monoclinic HfO2, F–N complex (F_{O}–N_{i}), lowest-energy structure taken separately for each charge / HSE06 (remark: not checked against measurements) / relaxation volume (charge 0): 6.1 Å³ / slope of the formation energy with tensile biaxial strain in the (001) plane (charge 0): -19 meV/% / slope of the formation energy with tensile strain under uniaxial stress along [100] (charge 0): -36 meV/%
In-Ga-Zn oxide (amorphous, 3:1:2 metal atomic ratio), O atom (bonded to 1 Ga and 3 Zn; 3.61 Å from the defect) at interstitial H (charge -1; as a hydroxyl; nearest metals In at 2.4 Å, In at 2.5 Å, Ga at 2.6 Å, Zn at 2.7 Å and Zn at 2.8 Å) / LAK on r²SCAN geometries (remark: such values missed their lab check; a learned potential made the glass; metals trap two of the electrons, and in HSE06 such forms are almost never as stable as charge +1) / quadrupole coupling C_Q of ¹⁷O: -3.48 MHz
W_Ga + H near the interface of amorphous Al2O3 on amorphous InGa3Zn2O8, z = 0.6 Å into amorphous InGa3Zn2O8, with z = 0 at interface 1 / r2SCAN (remark: one site in one model; shallow levels aren't counted; the passivant doesn't stay bonded at the defect; includes a wider rearrangement of the stack) / stable charge across the gap of amorphous InGa3Zn2O8: 4 e
gas-phase reaction vtms → Si(CH2)(CH3)2 + C2H4, vtms: vinyltrimethylsilane, SiC5H12 / PBE0-D3(BJ) (remark: the same calculation in ωB97M-V missed its lab check on main-group barriers) / activation enthalpy at 298 K (one step): 343.5 kJ/mol / activation entropy at 298 K and 1 bar (one step): 5 J/(mol K)
AlH3 on Al/Rh-terminated RhAl(110) / optB88-vdW//rev-vdW-DF2 (remark: the same calculation in rev-vdW-DF2 missed its lab check) / adsorption energy (negative if bound): -3.03 eV / formation energy (against Al(s) and H2(g)): -1.82 eV
the gas-phase dissociative electron attachment e⁻ + C2F5CH=CH2 → CH2CHCF2CF2⁻ (as loosely held pieces) + F, parent molecule: 3,3,4,4,4-pentafluoro-1-butene / r²SCAN-D4//ωB97X-D3(BJ) (remark: not checked against measurements) / thermochemical threshold energy at 0 K: 3.49 eV
N_O defect in amorphous InGaZnO4 with a low mass density of 5.24 g cm⁻³, threefold O site in the pristine host, with Ga at 1.82 Å and In at 2.15 and 2.19 Å / HSE06 (remark: a learned potential made the glass; not checked against measurements, and a related check on crystals missed; a single hole may be bound too weakly; one site in one model) / transition level below conduction band (+1/0): 1.41 eV / transition level below conduction band (0/-1): 0.42 eV / transition level above valence band (+1/0): 1.14 eV / transition level above valence band (0/-1): 2.13 eV
anatase TiO2 (space group I41/amd), N on O's site next to interstitial H, charge 0, atom: N with 1 H at 1.03 Å, 3 Ti at 2.00 to 2.05 Å and 2 O at 2.53 Å, part of the defect / HSE06 ΔSCF on r²SCAN geometries (remark: such values missed their lab check) / core-level N 1s binding-energy shift (relative to N on O's site at charge -1): 0.78 eV
α-AlF3(01-12) with a single AlF3 ad-unit, added Al atom (originally bonded to 5 F) carrying 2 NH3, periodic surface cell, 1.92 nm² in area / r²SCAN+rVV10 (remark: a state may be metastable) / Bader charge of the Al atom: 2.60 e / total Bader charge of the ligands: 0.09 e / outward displacement of the Al atom: 0.51 Å / length of the Al atom's shortest bond to the surface: 1.82 Å / number of the Al atom's remaining bonds to the surface: 2
reaction Mo(N(CH3)2)4* → Mo(CH3NCH2)(N(CH3)2)3* + H* on Si-terminated tetragonal MoSi2(112) precovered with 15.7 Si per nm², slab area 1.65 × 10⁻¹⁴ cm² per cell / harmonic transition-state theory on optB88-vdW//rev-vdW-DF2 (remark: the same calculation in rev-vdW-DF2 missed its lab check on clean surfaces' barriers; the surface itself rearranges; the layer rearranges into a lower form than its reference; an adsorbed state may be short-lived; the barrier may be too high, as the path starts above the reactants' lowest state; the search may have missed a lower arrangement of the layer; the layer is metastable; may be too fast, as any rise to the separated fragments isn't counted) / log10 of the forward rate constant in s⁻¹ (200 °C): -2.2 / log10 of the forward rate constant in s⁻¹ (300 °C): 0.5 / log10 of the forward rate constant in s⁻¹ (400 °C): 2.3
gas-phase reaction Si(nPr)(OMe)3 + HF → Si(nPr)F(OMe)2 + MeOH / r²SCAN-D4//PBE0-D3(BJ) (remark: not checked against measurements; the barrier from the reactants' complex may be much higher) / activation enthalpy at 298 K (one step, from separated reactants): 37.9 kJ/mol
a 3-atom Co cluster on bare TiN(100), lowest flat-lying form / r²SCAN+rVV10 / shortest Co-Co distance within the cluster: 2.27 Å / shortest distance to a surface N atom: 1.84 Å / net Bader charge on the cluster: -0.08 e / net Hirshfeld spin moment on the cluster: 5.6 μB / adhesion energy against the free cluster frozen in this shape (positive if bound): 5.32 eV
single Cu adatom at a B-type step on Cu(111) with 50% Mg in the edge row, at every other site / transition-state theory on PBEsol with r²SCAN+rVV10's prefactor (remark: the same calculation in r2SCAN+rVV10 missed its lab check on barriers; the adatom is metastable, as it's lower once it enters or rearranges the surface; the added element's arrangement is assumed) / rate per path of hopping on the terrace (25 °C): 9e+10 s⁻¹
(110) 180° DW in polar Pca21-phase Zr0.75Hf0.25O2, with the tetragonal pattern kept and the polar layers in register, cations ordered with one Hf in each 12-atom cell / r²SCAN+rVV10 / mean bond length of Zr (inside a domain): 2.160 Å / mean bond length of Hf (inside a domain): 2.144 Å / mean bond length of Zr (at the wall): 2.178 Å / mean bond length of Hf (at the wall): 2.211 Å / mean bond length of Hf (at the moving wall's transition state): 2.196 Å / mean bond length of Zr (at the moving wall's transition state): 2.216 Å
the gas-phase abstraction RuF5 + SiCl3 → RuF4 + SiCl3F / ωB97X-D3(BJ) / Ru-F distance (reacting bond in the first reactant): 1.83 Å / Ru-F Mayer bond order (reacting bond in the first reactant): 0.89 / Hirshfeld charge on the Ru in the first reactant: 1.02 e
the gas-phase dissociative electron attachment e⁻ + V(O)H → VH⁻ + O / r²SCAN-D4//ωB97X-D3(BJ) (remark: not checked against measurements) / thermochemical threshold energy at 0 K: 6.02 eV
Ir (space group No. 225), substitutional-interstitial Al-C pair (Al on the Ir site), cell with 108 lattice sites, defect–defect distance 4.33 Å, 1 bridging host atom, C 6-fold coordinated to Ir / PBEsol on rescaled r²SCAN geometries (remark: not checked against measurements; the interaction reaches far, so further shells and periodic images may matter) / binding energy (positive if they attract): 0.067 eV
c-In2O3, C–vacancy complex (C_{O}–v_{O}), lowest-energy structure taken separately for each charge / DD-r²SCAN (remark: not checked against measurements) / relaxation volume (charge 0): 8.5 Å³ / slope of the formation energy with tensile biaxial strain in the (001) plane (charge 0, minimum over orientations): -165 meV/% / slope of the formation energy with tensile biaxial strain in the (001) plane (charge 0, maximum over orientations): -50 meV/% / slope of the formation energy with tensile strain under uniaxial stress along [110] (charge 0, minimum over orientations): -67 meV/% / slope of the formation energy with tensile strain under uniaxial stress along [110] (charge 0, maximum over orientations): -7 meV/%
Si-I, Ge–C complex (Ge_{Si}–C_{i}), charge -1, spin 1/2, about Cs symmetry, nucleus: Si with 1 C at 1.80 Å and 3 Si at 2.32 to 2.44 Å, 2.72 Å from the atom with the most spin / r²SCAN on HSE06 geometries (remark: the isotropic part lacks core polarization) / isotropic ²⁹Si hyperfine coupling a: -44.9 MHz / axial ²⁹Si hyperfine coupling b (A∥ = a + 2b): -1.13 MHz
reaction CHC* + O* → C2* + OH* on the Mo(110) surface / RPBE//rev-vdW-DF2 / activation barrier from the separately adsorbed reactants: 1.77 eV
Mn at the coincidence interface of Mo(110) with Si-terminated 3C-SiC(111), one solute atom per 0.84 nm², matched at 6:5 surface cells, rotated by 19.5°, SiC strained by 2.3% and 0.2% / r2SCAN (remark: not checked against measurements; an idealized interface, with no sites tried inside the SiC; includes a transfer of charge that parted faces wouldn't have) / free-surface segregation energy from a substitutional site in bulk Mo (negative if bound) (solute on the SiC fracture surface): -0.45 eV
zinc-blende GaP, W dopant on a Ga site / DD-RSH-CAM (remark: spin-orbit coupling matters here, and is left out; less sure for a partly filled d or f shell) / transition level above valence band (+1/0): 1.13 eV / transition level below conduction band (+1/0): 1.18 eV / transition level above valence band (0/-1): 1.59 eV / transition level below conduction band (0/-1): 0.72 eV
gas-phase reaction [Ba(OMe)2]2 → 2 Ba(OMe)2 / ωB97M(2)//PBE0-D3(BJ) (remark: not checked against measurements) / dissociation enthalpy at 298 K: 205.6 kJ/mol
La-substituted rutile TiO2 (8-f.u. supercell, 2 La_Ti, 1 oxygen vacancy), lowest-energy arrangement considered, (101) film with in-plane lattice parameters fixed to those of SnO2, SG P1, axes as in ideal rutile / PBEsol on r²SCAN+rVV10 geometries (remark: not checked against measurements; the rutile cell is probably only metastable; the rutile cell is partly reconstructed; for one orientation of the dopants) / mean Born effective charge of Ti along a: 4.81 e / mean Born effective charge of Ti along b: 4.66 e / mean Born effective charge of Ti along c: 5.41 e / mean Born effective charge of La along a: 4.42 e / mean Born effective charge of La along b: 4.27 e / mean Born effective charge of La along c: 4.74 e
stepped W(110) surface with a single Ta adatom at a close-packed step / r²SCAN+rVV10 (remark: this method missed its lab check on barriers; the slab's magnetism may be an artefact) / hopping barrier on the upper terrace: 0.763 eV / hopping barrier along the step's foot: 0.801 eV / barrier for descending the step by a hop, from its upper edge: 2.151 eV / Ehrlich-Schwoebel barrier by a hop (descent saddle less terrace saddle): 1.889 eV / barrier for descending the step by exchange, from its upper edge: 1.422 eV / Ehrlich-Schwoebel barrier by exchange (descent saddle less terrace saddle): 1.160 eV
amorphous In-Ga-Zn oxide (In:Ga:Zn = 4:2:3), In atom (neighbours O at 2.11, 2.12, 2.19, 2.21, 2.25 and 2.44 Å; nearest metal Ga at 3.10 Å; 4.38 Å from the defect) at an O vacancy (charge +1; the missing O was bonded to 1 In, 1 Ga and 1 Zn; nearest metals Ga at 1.7 Å, In at 2.3 Å, Zn at 2.4 Å, In at 2.9 Å and Zn at 3.2 Å) / HSE06 on r²SCAN geometries (remark: a learned potential made the glass; it may ionize in a larger cell; this form is never the stable one in HSE06) / net s spin on the atom (in its PAW sphere): 0.002 electrons / net p spin on the atom (in its PAW sphere): 0.000 electrons / net d spin on the atom (in its PAW sphere): 0.000 electrons
hcp Ru(10-10) with one surface Ru vacancy per cell, cut with its top layer 0.78 Å above the next, 92 Å² surface cell / r2SCAN (remark: not checked against measurements) / fraction of reflected electrons that keep their in-plane wavevector: 0.61 / fraction of electrons reflected into another band: 0.49
aqueous cleavage of the Si-N bond of SiF3-N(SiH3)2 (a cluster model of silicon nitride) by HO2⁻ (keeping its O-O bond), 1 M etchant, 3 more waters treated explicitly, associative channel / PBE0-D3(BJ)/SMD//B3LYP-D4 (remark: this method missed its lab check; the change with temperature is unreliable; ωB97M-V's Si-N barriers are far below those from measured etch rates) / log10 of the Eyring rate per bond in s⁻¹ (80 °C, 1 mol/L of etchant): 1.6
Ru(OH)⁻ formation by electron attachment to gas-phase RuF(OH) with loss of a neutral fluorine atom / CCSD(T)//ωB97X-D3(BJ) (remark: not checked against measurements; a ground state's spin is unsure) / thermochemical threshold energy at 0 K: 4.03 eV
reaction Mo(NH2)(Cp)* + H* → Mo(NH2)* + CpH* on Mo/N-terminated β-Mo2N(001) / RPBE//rev-vdW-DF2 (remark: only an estimate, as no saddle converged) / activation barrier from the separately adsorbed reactants: 2.47 eV
Mn_5 cluster on 1L-WS2, most stable configuration found, no reaction with the surface / r²SCAN+rVV10 (remark: this method missed its lab check; rests on an intact structure that is metastable against reacting with the surface) / energy to split into adsorbed clusters of 3 and 2 atoms: 1.83 eV
wurtzite ZnO, Cu dopant on a Zn site, using elemental reference phases for the atomic chemical potentials / HSE06 (remark: not checked against measurements) / formation energy with Fermi level in mid gap: 2.31 eV / most stable charge with Fermi level in mid gap: 0.00 e / formation energy with Fermi level at valence band top (charge +1): 2.10 eV / formation energy with Fermi level at valence band top (charge 0): 2.31 eV